manganese dichloride in R-3m, No. 166 by GGA-PBE => magnetization M 0.00 Bohr magnetons per atom
SrRuZn2 in R-3m, No. 166, non-spin-polarized by r²SCAN => density 6.89 g/cm³, energy of cohesion 2.86 eV per atom, DOS at the Fermi level 0.34 per eV per atom
K3Pd4F12 in P4/mmm, No. 123 by HSE => calculated bandgap 1.12 eV
SbBrCl2 in P21/m, No. 11 by r2SCAN+rVV10 => density 3.69 g/cm³, decomposition energy ΔEd (compound minus competing phases) 23 meV per atom, energy of cohesion 2.66 eV per atom
Li2MgGe in P4/mmm, No. 123 by r²SCAN => magnetization M 0.00 Bohr magnetons per atom
KFePdF6 in F-43m by r2SCAN linear response => magnon bandwidth from linear-response theory 240 meV, linear-response Curie–Weiss temperature ΘCW -428 K, spin wave stiffness coefficient calculated by the linear-response method 841 meV Å², TC^MFA (linear response) 757 K
Na3AlP2 in Ibam, No. 72 by HSE => magnetization M 0.00 Bohr magnetons per atom
PbNbS2 in P63/mmc, No. 194 by r²SCAN => density 6.87 g/cm³, decomposition energy ΔEd (compound minus competing phases) -21 meV per atom, energy of cohesion 4.84 eV per atom, DOS at the Fermi level 0.30 per eV per atom
Rb3W2Br9 in R3m by r²SCAN => magnetization M 0.00 Bohr magnetons per atom
Cs3Cr2I9 in R3m, No. 160 by GGA-PBE => largest atomic magnetic moment 2.95 μ_B, net magnetization 0.00 T, energy change from FM to the most stable non-FM ordering -2 meV per magnetic atom
LiZnAl3P4 in P-43m, No. 215 by r²SCAN => ε_elec from r2SCAN 7.73
Rb2LiAsO4 in Cmc21, No. 36 by r²SCAN => formation energy from the elements -1.94 eV per atom